We ran transition-state theory on r2SCAN+rVV10 (no better than guessing on published processes) on the initial uptake of tricarbonyl(2,3-dimethylbutadiene)ruthenium with no inhibitor on bare WC(0001), ending in W versus methylated amorphous SiO2 (a model of SiOCH), with 2.8 Si-CH3 and 1.4 OH per nm² (precursor at 10 Pa) (remark: this method missed its lab check on sticking probabilities; first steps on ideal surfaces, not a film's selectivity; one patch of a glass that a learned potential made; the limits are for a further step that takes 1 s or no time; the slab may have a lower form; this approach missed its lab check on selectivity; uptake on SiOCH may be too low; uptake on WC(0001) may be too high) and found that its lower limit of log10 of the uptake rate on WC(0001) over that on SiOCH (250 °C) is 12.0, its lower limit of log10 of the uptake rate on WC(0001) over that on SiOCH (350 °C) is 11.1, its upper limit of log10 of the uptake rate on WC(0001) over that on SiOCH (250 °C) is 13.6 and its upper limit of log10 of the uptake rate on WC(0001) over that on SiOCH (350 °C) is 13.7.